DFT results

crystal & space group & method & result \\
\hline
Pd14PtAg & Amm2 & r2SCAN & plasma frequency 4.69 eV; rms Fermi velocity 3.24 ×10⁵ m/s; resistivity times mean free path 9.33 ×10⁻¹⁶ Ω m²; lowest plasma frequency 4.26 eV; highest plasma frequency 4.98 eV; resistivity times mean free path along best axis 8.59 ×10⁻¹⁶ Ω m² \\
hexagonal InPdEu & P-62m & r2SCAN & resistivity times mean free path along worst axis 33.0 ×10⁻¹⁶ Ω m² \\
orthorhombic TlCs & Fddd & r2SCAN & volume 49 Å³/atom \\
orthorhombic SnAu$_{8}$Mg$_{2}$ & Immm & r2SCAN & mean Bader charge (Mg) 1.65 e; mean Bader charge (Au) -0.52 e; mean Bader charge (Sn) 0.89 e \\
tetragonal TiCrMg$_{30}$O$_{32}$ & P4/mmm & r²SCAN+U & quadrupole coupling size (Ti) 34.6 MHz; highest NQR line (Ti) 7.41 MHz \\
hexagonal K$_{3}$Ge$_{2}$Nb$_{3}$O$_{13}$ & P-62m & r2SCAN & formation energy -2.5 eV/atom \\
monoclinic Pd$_{2}$NiBa$_{6}$ & C2/m & r²SCAN+rVV10 & elastic constant (C44) 5.4 GPa; elastic constant (C55) 6.9 GPa; elastic constant (C66) 8.4 GPa; elastic constant (C15) 2.4 GPa; elastic constant (C25) 1.7 GPa; elastic constant (C35) 4.8 GPa \\
B2 HgPr & - & r2SCAN & net moment without 4f moments 0.48 μB per formula unit; magnetisation without 4f moments 0.099 T; spin polarisation at Fermi level percent without 4f moments 44 \\